Computed values

## O vacancy with 2 added H near the a-SiO2/a-InGaZnO4 interface (model 2), 0.5 Å into the amorphous InGaZnO4 from interface 1
DFT-HSE06 results
remark: one site in one model; includes a wider rearrangement of the stack; a lower structure may be missing; the passivant doesn't stay bonded at the defect; binding against interstitial H probably comes from the glass's unlike sites, not an attraction; a nearby site is lower; a lower state of another sort isn't counted; an unsure charge correction; not checked against measurements
binding energy relative to 2 separated H interstitials 5.0 Å deep in amorphous SiO2 (positive for binding), with the Fermi level at the a-InGaZnO4 midgap: 1.16 eV